DFT results

* cubic Sc₂O₃, N–N defect pair (NO–NO), minimum-energy configuration at every charge state: r2SCAN meta-GGA (remark: the supercell may bias an open shell's anisotropy; not checked against measurements) lower bound over defect orientations of the formation energy change per unit tensile biaxial strain in the (001) plane, charge +2, Fermi level at VBM -145 meV/%, biaxial strain coefficient of the defect formation energy ((001) plane, tensile positive), highest value over all orientations, charge state +2, Fermi energy at the valence-band edge 22 meV/%, rate of change of the formation energy with uniaxial-stress tensile strain along [110], q = +2, Fermi energy at the valence band edge, lowest value over orientations -55 meV/%, strain coefficient of the formation energy (tension positive) for uniaxial loading along [110] with free lateral relaxation, most positive over orientations, charge +2, Fermi level at EV 52 meV/%
* excess fluorine atom in a-TaC, most favorable site in a single supercell, 2.08, 2.34 and 2.40 Å from nearby Ta atoms, zero-point energy not included: RPBE on rescaled r2SCAN geometries (remark: not checked against measurements; a site's energy may be too low, if the glass itself settled; a most stable site has a host atom moved to another place, and a lower one may have been missed; a learned potential made the glass) energy of solution per solute atom at the most favorable site with respect to gas-phase F₂ -3.12 eV
* HCOOH* → HCOO* + H* on Ru(0001) precovered with 4.9 C₂H₅/nm², in-plane cell area 1.02 nm²: RPBE//rev-vdW-DF2 (remark: not checked against measurements; the layer has a lower arrangement that the search missed; the search may have missed a lower arrangement of the layer) energy change of the surface reaction, each species adsorbed on its own -1.08 eV
* a-In-Zn-O (cation ratio In:Zn = 2:1), O atom (bonded to 4 In; 3.58 Å from the defect) at an O vacancy with one H 2.5 Å away (charge -1; as H on metal; the missing O was bonded to 4 In; the metals nearest to the vacant site are In at 1.6 Å, In at 1.9 Å, In at 2.4 Å, In at 2.6 Å and Zn at 3.6 Å): r2SCAN meta-GGA (remark: such values missed their lab check; a learned potential made the glass; it may ionize in a larger cell; metals trap two of the electrons, and in HSE06 such forms are almost never as stable as charge +1) ¹⁷O quadrupolar coupling constant C_Q -2.76 MHz, EFG asymmetry parameter η 0.68
* a-In-Zn-O (cation ratio In:Zn = 5:1), In atom (neighbours O at 2.07, 2.08, 2.35 and 2.41 Å; H at 1.81 Å; nearest metal In at 3.22 Å; 1.81 Å from the defect) at an O vacancy with one H 2.8 Å away (charge -1; as H on metal; the missing O was bonded to 2 In and 1 Zn; the metals nearest to the vacant site are In at 1.8 Å, Zn at 1.9 Å, In at 2.5 Å, Zn at 2.7 Å and In at 3.6 Å): r2SCAN ΔSCF (remark: not checked against measurements; a learned potential made the glass; it may ionize in a larger cell; metals trap two of the electrons, and in HSE06 such forms are almost never as stable as charge +1; without the cell's charged background, about 0.2 eV higher per unit of positive charge) In 3d XPS binding energy shift vs. the mean over In atoms in the defect-free film 0.06 eV
* SnF4(001), reaction SnH* + F* + H2(g) → SnH2* + HF(g) at a top Sn atom (originally bonded to 6 F), 1.65 nm² cell: r2SCAN+rVV10 (remark: not checked against measurements; a state may be metastable) reaction energy of ligand uptake 0.57 eV
* Si(100)-2×1 fully covered by H-Si-Si-H dimers, one impact of a neutral 50 eV Ar atom, incident along the surface normal, impact point 0.1 Å from the centre of the widest gap among the topmost atoms, path 1.91 Å from Si at 1.2 Å below the top and 0.15 Å from Si at 2.5 Å below the top, substrate at 0 K, depths relative to the highest host atom, positive downward: r2SCAN molecular dynamics (remark: one trajectory, not a mean) projectile–nearest-atom separation at 26.9 fs 1.45 Å, projectile–nearest-atom separation at 29.2 fs 1.38 Å, projectile–nearest-atom separation at 120.6 fs 3.38 Å, projectile–nearest-atom separation at 246 fs 2.38 Å, projectile–nearest-atom separation at 413.2 fs 2.63 Å, projectile–nearest-atom separation at 538.6 fs 2.91 Å
* SiOₓ (amorphous, x = 1.75, cell formula Si₄₀O₇₀), one NH3 molecule, at one cell's bottleneck, in a ring of 8 Si and 8 O atoms, centred 2.12 Å from the nearest atom of the undisturbed glass, closest contact H to O 2.26 Å: transition-state theory on r2SCAN+rVV10 (remark: not checked against measurements; the glass is a bond-switching model; may hold only below about 10^3 Pa; uncertain by an order of magnitude or more; a real film may be far more permeable) log10 of that cell's dilute-gas permeability in mol/(m s Pa) at 25 °C -27.2